Computed values

zinc-blende Si0.5Ge0.5, germanium-site boron next to germanium-site phosphorus, an ordered alloy, charge 0, Cs symmetry, local vibrational mode: the 7th highest of 10, in a phonon gap by DFT (r2SCAN) (remark: its lab check passed, but had no case like this) → isotopic shift Δν in the harmonic approximation (¹⁰B relative to ¹¹B at the B atom of the defect) 1.1 1/cm
2H-molybdenum disulfide [P6_3/mmc], sulfur-site carbon next to sulfur-site carbon, 2H polytype, at the measured lattice, charge -1, D3h symmetry, local vibrational mode: the 2nd highest of 5, shared by the defect's C and C, 2-fold degenerate by DFT (r2SCAN) → ¹²C→¹³C isotope shift of the harmonic frequency with both defect C atoms substituted -24.6 1/cm
alpha-gallium nitride, gallium-site calcium next to nitrogen-site sulfur, charge 0, C3v symmetry, local vibrational mode: the highest of 2, 2-fold degenerate, in a phonon gap by DFT (r2SCAN) (remark: its lab check passed, but had no case like this) → harmonic isotope shift for ³²S → ³⁴S at the S atom of the defect -8.4 1/cm
zinc-blende indium phosphide, indium-site silicon, charge +1, Td symmetry, local vibrational mode: the highest of 2 found about its light atoms, 3-fold degenerate by DFT (r2SCAN) (remark: further local modes may be missing) → Δω_harm (²⁸Si→³⁰Si at defect Si) -8.1 1/cm
wurtzite ZnO [P63mc], S on O's site next to a vacancy of Zn, charge 0, Cs symmetry, local vibrational mode: the 2nd highest of 4 found about its light atoms, mostly of atoms other than the defect's S, in a phonon gap by DFT (r2SCAN) (remark: its lab check passed, but had no case like this) → harmonic isotope shift for ³²S → ³⁴S at the S atom of the defect -1.0 1/cm, change in harmonic vibrational frequency on ¹⁸O labelling of one ¹⁶O lying 1.75 Å from the S of the defect -14.1 1/cm
cuprous oxide (Cu2O) [Pn-3m], hydrogen interstitial, charge +1, Cs symmetry, local vibrational mode: the 6th highest of 6 found about its light atoms, mostly of atoms other than the defect's H, in a phonon gap by DFT (r2SCAN) (remark: its lab check passed, but had no case like this; the structure may be metastable in r2SCAN) → change in harmonic wavenumber upon deuteration at the defect's H site -7.4 1/cm, H/D wavenumber ratio in the harmonic approximation on deuteration of the defect 1.018, change in harmonic vibrational frequency on ¹⁸O labelling of one ¹⁶O lying 0.98 Å from the H of the defect -12.6 1/cm
hexagonal La2O3 [P-3m1], Al on La's site next to a vacancy of O, charge -1, at a 4-fold site of O, C1 but nearly Cs symmetry, local vibrational mode: the 2nd highest of 2, mainly a stretch of O-Al by DFT (r2SCAN) (remark: its lab check passed, but had no case like this; may lie within the host's longitudinal optical band) → change in harmonic vibrational frequency on ¹⁸O labelling of one ¹⁶O lying 1.85 Å from the Al of the defect -13.5 1/cm
rhombohedral perovskite lanthanum aluminate, aluminum-site magnesium next to a hydrogen interstitial, charge -2, C1 symmetry, local vibrational mode: the 3rd highest of 3 by DFT (r2SCAN) (remark: may depend on the cell's size and k-points) → change in harmonic wavenumber upon deuteration at the defect's H site -289.6 1/cm, H/D wavenumber ratio in the harmonic approximation on deuteration of the defect 1.351
bixbyite yttrium oxide, yttrium-site calcium next to yttrium-site silicon, charge +1, C1 symmetry, local vibrational mode: the highest of 4, mainly a stretch of O-Si by DFT (r2SCAN) (remark: its lab check passed, but had no case like this) → Δω_harm (²⁸Si→³⁰Si at defect Si) -12.2 1/cm, change in harmonic vibrational frequency on ¹⁸O labelling of one ¹⁶O lying 1.67 Å from the Si of the defect -11.1 1/cm
monoclinic hafnium oxide [P2_1/c], hafnium-site magnesium next to oxygen-site sulfur, charge +2, at a 3-fold site of O, C1 symmetry, local vibrational mode: the 2nd highest of 2, mainly a stretch of O-S by DFT (r2SCAN) (remark: its lab check passed, but had no case like this; may lie within the host's longitudinal optical band) → harmonic isotope shift for ³²S → ³⁴S at the S atom of the defect -5.9 1/cm
bixbyite indium oxide [Ia-3], indium-site molybdenum next to an oxygen self-interstitial, charge 0, C1 symmetry, local vibrational mode: the 3rd highest of 6, mostly of atoms other than the defect's O by DFT (r2SCAN) (remark: its lab check passed, but had no case like this) → Δω_harm (¹⁶O → ¹⁸O at the defect O) -3.2 1/cm
C-type scandium oxide, oxygen-site nitrogen next to a scandium vacancy, charge +4, C1 symmetry, local vibrational mode: the 5th highest of 5 found about its light atoms by DFT (r2SCAN) (remark: its lab check passed, but had no case like this) → ν_harm(¹⁵N) − ν_harm(¹⁴N) for isotopic substitution of the defect N -6.5 1/cm